Crystal & Symmetry & Method & Bulk modulus [GPa] \\
\hline
LaY3Cu4S4Te4 & #1 & PBEsol & 73 \\
Mg4IrRhGe2 & #187 & PBEsol & 104 \\